First-principles data

## α-quartz SiO2 (P3_221), carbon-arsenic pair (C_Si–As_Si), charge 0, spin 1/2, about C1 symmetry, nucleus: O with 1 Si at 1.62 Å and 1 As at 1.81 Å, 1.81 Å from the atom with the most spin
PBEsol on HSE06 geometries results
remark: this charge is never the stable one
¹⁷O A_iso: -105 MHz
¹⁷O axial hyperfine parameter b with A∥ = a + 2b: -33.1 MHz
¹⁷O nuclear quadrupole coupling e²Qq/h: -6.18 MHz
spin-up minus spin-down electron count in the atom's Voronoi cell: 0.200 electrons

## reaction C4H2(g) → 2 C2H(g), parent molecule: butadiyne
r2SCAN-D4//ωB97X-D3(BJ) results
remark: not checked against measurements
0 K bond dissociation energy: 6.98 eV

## amorphous InGaZnO4 of low density (5.24 g/cm³), H atom (neighbours Zn at 1.64 Å (which has 3 O), Zn at 1.78 Å (4 O); nearest O at 2.50 and 2.72 Å) at an O vacancy holding one H (charge 0; as H on metal; the missing O was bonded to 1 Ga and 2 Zn; nearest metals Ga at 1.8 Å, Zn at 1.9 Å, Zn at 2.1 Å, Zn at 2.8 Å and Zn at 3.8 Å)
HSE06 on r2SCAN geometries results
remark: not checked against measurements; a learned potential made the glass; it may ionize in a larger cell; this form is never the stable one in HSE06
¹H isotropic hyperfine parameter a: 92 MHz
smallest-magnitude principal value of the ¹H hyperfine tensor: 85.0 MHz
intermediate-magnitude principal value of the ¹H hyperfine tensor: 87.0 MHz
largest-magnitude principal value of the ¹H hyperfine tensor: 104 MHz

## adsorbed CH3N(CH2)CH3 on Ir(111)
rev-vdW-DF2 results
remark: this method missed its lab check
E_form (ref. CH4(g), NH3(g), H2(g)): 1.41 eV

## Si-I, substitutional tantalum atom, charge -1, spin 1, about Td symmetry, nucleus: Si with 3 Si at 2.34 Å and 1 Ta at 2.49 Å, 2.49 Å from the atom with the most spin, mean of 4 alike
PBEsol on HSE06 geometries results
spin-up minus spin-down electron count in the atom's Voronoi cell: 0.060 electrons

## amorphous indium gallium zinc oxide with an atomic ratio of In:Ga:Zn = 1:2:1, O atom (neighbours Ga at 1.81 Å (which has 4 O), Ga at 1.89 Å (5 O), Zn at 2.07 Å (5 O), Zn at 2.43 Å (5 O); 2.55 Å from the defect) at an O vacancy holding one H (charge -1; as H on metal; the missing O was bonded to 1 In, 2 Ga and 1 Zn; nearest metals Ga at 1.6 Å, In at 1.8 Å, Ga at 2.1 Å, Zn at 2.6 Å and Zn at 3.6 Å)
LAK ΔSCF on r2SCAN geometries results
remark: not checked against measurements; a learned potential made the glass; metals trap two of the electrons, and in HSE06 such forms are almost never as stable as charge +1; without the cell's charged background, about 0.2 eV higher per unit of positive charge
core-electron binding energy shift ΔCEBE of O 1s from the O mean in the defect-free film: -0.76 eV

## free-standing ZrO2 slab (parent phase: monoclinic P21/c, orientation: (110), cation layers: 8), bare
r2SCAN+rVV10 results
remark: not checked against measurements
layer-averaged cation Bader charge (cation layer 1 from the surface, mean of top and bottom): 2.59 e
layer-averaged cation Bader charge (cation layer 2 from the surface, mean of top and bottom): 2.65 e
layer-averaged cation Bader charge (cation layer 3 from the surface, mean of top and bottom): 2.67 e
layer-averaged cation Bader charge (cation layer 4 from the surface, mean of top and bottom): 2.67 e

## fluorinated w-ZnO(10-10) (11.9 F/nm²), reaction Zn(PMe3)* + 2 F* → Zn vacancy + ZnF2(PMe3)(g) at a top Zn atom (originally bonded to 4 F and 1 O), 1.34 nm² cell
r2SCAN+rVV10 results
remark: not checked against measurements; a state may be metastable; the surface is metastable, as it has a lower form
ΔE_des of the etch product: 3.13 eV